According to G0W0@ωB97X-D3(BJ)//ωB97X-D3(BJ), gaseous SiCl2(NH3) (name: amminedichlorosilicon) (remark: not checked against measurements) has a binding energy of occupied level 10, counted from the highest, with levels of like energy grouped of 24.1 eV, a binding energy of occupied level 11, counted from the highest, with levels of like energy grouped of 24.8 eV and a binding energy of occupied level 12, counted from the highest, with levels of like energy grouped of 30.3 eV.